Crystal, Space group, System, Method, Remark, Electron work function [eV]
Sc2Co2Zn, -, "(100)-oriented film, ~10 Å thick, indexed on the ordered crystal's axes, outermost Co replaced by Mn", hybrid DFT (HSE06), doubtful, 3.99
SrLa2(10-10) surface, "P-3m1, No. 164", 13.1 Å thick film, hybrid DFT (HSE06), -, 2.72
NiAuIn2, -, "(11-20)-oriented film, approx. thickness 8 Å, Al instead of the outermost In", DFT-PBEsol, -, 4.47
SrMgGaGe2(100) surface, "I-4m2, No. 119", 8.6 Å thick film, rev-vdW-DF2, -, 3.71